Computed values

[RPBE ΔSCF on r2SCAN+rVV10 geometries] bare TiN(100) surface, S atom (bonded to H and C, and to Ti of the surface) of intact adsorbed BuSH, 0.86 nm⁻² coverage (remark: its lab check passed, but had no case like this): S 2p3/2 BE (vs. E_F, one-point calibration to experiment) = 164.28 eV